{"compound": "Pt2CoMn", "space_group": "P4/mmm, No. 123", "method": "r2SCAN meta-GGA", "bulk modulus B0 [GPa]": 192}